DFT results

Within DFT-LDA, HfGeO₄ (No. 141) (remark: doubtful: it includes the strain energy of another functional's geometry) is found to have an E_form of -2.92 eV/atom.

Within HSE06 hybrid DFT, Ra₂SrHf₂O₇ (No. 139) is found to have an E_form of -3.23 eV/atom.

Within r2SCAN+rVV10, ZrNi₂Cu₃ (No. 191) is found to have an E_form of -0.17 eV/atom.

CdPt₂Si₂ (No. 12) was studied in r2SCAN-L (remark: doubtful: it includes the strain energy of another functional's geometry), where its E_form equals -0.43 eV/atom.

Within SCAN+rVV10, KAuS (No. 62) (remark: doubtful: it includes the strain energy of another functional's geometry) is found to have an E_form of -0.89 eV/atom.

CsKHgO₂ (No. 107) was studied in r2SCAN meta-GGA, where its E_form equals -1.14 eV/atom.

Sn₂TiS₂Se₄ (No. 164) was studied in r2SCAN+rVV10, where its E_form equals -0.77 eV/atom.

InNbF₆ (No. 225) was studied in PET-MAD-S 1.6 (machine-learned potential), where its E_form equals -3.00 eV/atom.

Hf2TaSe3Te3 (P3m1) was studied in optB88-vdW, where its E_form equals -0.99 eV/atom.

Within mBEEF, FeIn3 (P42/mnm) (remark: doubtful: it includes the strain energy of another functional's geometry) is found to have an E_form of 0.08 eV/atom.

Within DFT (PBEsol), TaTiHf₄Si₄ (No. 83) is found to have an E_form of -0.86 eV/atom.

Ba2GeTe5 (Cm) was studied in optB88-vdW (remark: doubtful: it includes the strain energy of another functional's geometry), where its E_form equals -0.90 eV/atom.